{"formula": "SrLaAu2Sn2", "sg": "C2/m", "xc": "GGA-PBEsol", "lattice constant a [Å]": 8.238, "lattice constant b [Å]": 4.769, "lattice constant c [Å]": 7.965, "density [g/cm³]": 9.106, "mean distance to the nearest neighbour [Å]": 2.957, "mean distance from Sr to its 14 nearest neighbours [Å]": 3.555}
{"formula": "Hf3Nb5Ru4", "sg": "I4/mmm", "case": "-2% uniaxial strain along [001]", "xc": "r²SCAN", "lattice constant a [Å]": 4.537, "lattice constant c [Å]": 20.02, "density [g/cm³]": 11.32, "mean distance to the nearest neighbour [Å]": 2.788, "shortest distance from Nb to its first shell of neighbours [Å]": 2.758, "longest distance from Nb to its first shell of neighbours [Å]": 3.208}
{"formula": "1T-silicon ditelluride", "case": "+1% strain applied along the [112̄0] axis", "xc": "r2SCAN+D3(BJ)", "lattice constant a [Å]": 3.769, "lattice constant c [Å]": 6.729, "density [g/cm³]": 5.635, "mean distance to the nearest neighbour [Å]": 2.705, "shortest distance from Si to its first shell of neighbours [Å]": 2.705, "longest distance from Si to its first shell of neighbours [Å]": 2.714, "experiment": "unstrained SiTe2 (CdI2 type, P-3m1): density = 4.39 g/cm³ (pycnometry)"}
{"formula": "BaSr2CaSe4", "sg": "Cmmm", "case": "-0.75% biaxial strain in the (010) plane", "xc": "r²SCAN", "lattice constant a [Å]": 8.829, "lattice constant b [Å]": 12.60, "lattice constant c [Å]": 4.406, "density [g/cm³]": 4.530, "mean distance to the nearest neighbour [Å]": 3.072, "shortest distance from Sr to its first shell of neighbours [Å]": 3.120}